* PbCd3Se3Te [Pmm2], -3% biaxial strain in the (010) plane: r2SCAN (remark: without LO-TO splitting) highest Γ-point phonon frequency 187 cm⁻¹
* D022 VNi3 [I4/mmm], -1.5% biaxial strain in the (001) plane: r2SCAN frequency of the lowest Γ-point optical mode (negative values denote imaginary frequencies) 215.0 cm⁻¹
* Ta4CoCuAl4 [Amm2]: LDA net magnetic moment μ 0.01 μ_B/atom
* RbF2 [I4/mmm], +1% uniaxial strain along [100]: HSE06 frequency of the lowest Γ-point optical mode (negative values denote imaginary frequencies) -32.46 cm⁻¹
* Lu2InSn3O6 [C2/m], -3% biaxial strain in the (010) plane: r2SCAN (remark: without LO-TO splitting) highest Γ-point phonon frequency 599 cm⁻¹
* ScIn2AlN4 [Cmmm]: optB88-vdW (remark: doubtful) hole effective mass mh* harmonically averaged over directions 0.605 m0
* SrMg4Ge3 [P4/mmm]: HSE06 (remark: doubtful: it includes the strain energy of another functional's geometry) formation enthalpy -0.43 eV/atom
* chromium diphosphide [P6_3/mmc]: PBEsol formation enthalpy -0.43 eV/atom
* Mg2SnGeO6 [C2/m]: WC (remark: doubtful: it includes the strain energy of another functional's geometry) formation enthalpy -2.04 eV/atom
* HgSiTe [Pmn21]: r2SCAN (remark: without LO-TO splitting) highest Γ-point phonon frequency 230 cm⁻¹
* calcium metavanadate [C2/m]: HSE06 theoretical min. direct gap 4.502 eV
* CuInTeS [Cc]: BEEF-vdW enthalpy of mixing ΔH_mix from the I-42d end members CuInS2 and CuInTe2 24.15 meV atom⁻¹
* TaNb2Cr2Mo [Cmmm], (010) in-plane biaxial strain of -2.4%: CHGNet 0.3.0 (machine-learned potential) energy relative to the unstrained structure 17.09 meV atom⁻¹, mean in-plane normal stress in the tension-positive convention -7.814 GPa
* A15 Cr3Ge, (111) in-plane biaxial strain of -4.5%: v2-sregTM average DOS within approximately ±0.2 eV of the Fermi level 0.734 states/eV per atom
* Al3GaN3P [Cm]: HSE06 volume per atom 12.8 Å³ per atom
* Ge3Sn6C [R3m], under 3 GPa: HSEsol average DOS within approximately ±0.2 eV of the Fermi level 0.106 states/eV per atom